Calculated properties

We ran HSE06 hybrid DFT on an O vacancy near the interface of orthorhombic Hf₀.₅Zr₀.₅O₂(100) on amorphous SiO₂ (5.9 Å into the orthorhombic Hf0.5Zr0.5O2 from interface 1, at a site bonded to 1 Hf + 2 Zr) (remark: one site in one model; this method missed its lab check) and found that its transition level above valence band of amorphous SiO2 (+1/0) is 4.73 eV, its transition level below conduction band of amorphous SiO2 (+1/0) is 2.74 eV, its transition level above valence band of orthorhombic Hf0.5Zr0.5O2 (0/-1) is 5.06 eV, its transition level below conduction band of orthorhombic Hf0.5Zr0.5O2 (0/-1) is 0.51 eV, its transition level above valence band of amorphous SiO2 (0/-1) is 5.71 eV and its transition level below conduction band of amorphous SiO2 (0/-1) is 1.76 eV.